Computed values

trigonal Cd5Te4Se (P3m1, #156) was studied in a fit to the RPA's screening (on r2SCAN's bands), where its inverse range of the screening equals 1.13 Å⁻¹.
orthorhombic ScAsS (Pnma, #62) was studied in a fit to the RPA's screening (on r2SCAN's bands), where its inverse range of the screening equals 1.30 Å⁻¹.
Within a fit to the RPA's screening (on r2SCAN's bands), monoclinic WTeO6 (P21/c, #14) is found to have an inverse range of the screening of 1.36 Å⁻¹.
Within a fit to the RPA's screening (on r2SCAN's bands), orthorhombic Y3AlO6 (Cmc21, #36) is found to have an inverse range of the screening of 1.42 Å⁻¹.
monoclinic La2(CN2)3 (C2/m, #12) was studied in a fit to the RPA's screening (on r2SCAN's bands), where its inverse range of the screening equals 1.32 Å⁻¹.
Within a fit to the RPA's screening (on r2SCAN's bands), monoclinic BaSn3S4 (Pm, #6) is found to have an inverse range of the screening of 1.21 Å⁻¹.
orthorhombic Ca3PdP2 (Pnma, #62) was studied in a fit to the RPA's screening (on r2SCAN's bands), where its inverse range of the screening equals 1.24 Å⁻¹.
cubic Mg3HgSe4 (P-43m, #215) was studied in a fit to the RPA's screening (on r2SCAN's bands), where its inverse range of the screening equals 1.14 Å⁻¹.